Crystal; Symmetry; Case; Method; Density of states N(E) averaged over approximately EF ± 0.2 eV [states/eV per atom]
potassium hexachlorotungstate(IV) (K2WCl6); Fm-3m; biaxial ε∥ = +1%, (001) plane; rev-vdW-DF2; 1.133